ωB97M-V/SMD//B3LYP-D4 gives the second intermediate in the aqueous cleavage of the Si-As bond of Si(OH)3-AsH2 (a cluster model of arsenic-doped silicon) by HF2⁻ (3 further explicit waters, etchant at 1 mol/L, associative path; at this point: with the bond broken and a new group on the center) an IAO charge on the leaving As of -0.67 e.